Simulation summary

Within HSE06, Cl on Se's site beside Cl on Se's site in the same plane in free-standing monolayer 2H-WSe2 (remark: not checked against measurements) is found to have an uncharged-defect formation energy (μ from Cl2 gas and solid Se) of 2.64 eV.

Within r2SCAN+rVV10, free-standing 2H-MoS2 monolayer with Fe at the Mo site (remark: not checked against measurements) is found to have a charge-neutral formation energy with respect to bcc iron and bcc molybdenum of 3.54 eV.